Q: What does DFT-LDA give for RuB (P6₃/mmc)?
A: The DOS within ~0.2 eV of EF is 0.816 states/eV per atom and the Fermi-surface average of vF is 3.668 10⁵ m/s.

Task: estimate the r²SCAN+SOC result for Al₃PtLa₂CaGe₂ (Amm2).
Answer: DOS within ~0.2 eV of EF 0.422 states/eV per atom

Task: estimate the SG4 result for RuWTa (Amm2).
Answer: DOS within ~0.2 eV of EF 0.820 states/eV per atom

Task: estimate the HSE result for InN (P-6m2).
Answer: DOS within ~0.2 eV of EF 0.056 states/eV per atom